Ba$_{2}$In$_{2}$AgAuSe$_{2}$Te$_{4}$ (space group Amm2, orthorhombic) by GGA-PBEsol → density of states within about 0.4 eV of the Fermi energy 0.228 states/eV per atom
Sr$_{2}$Mg$_{2}$PdPtSi$_{4}$ (space group C222, orthorhombic) by SCAN → density of states within about 0.4 eV of the Fermi energy 0.332 states/eV per atom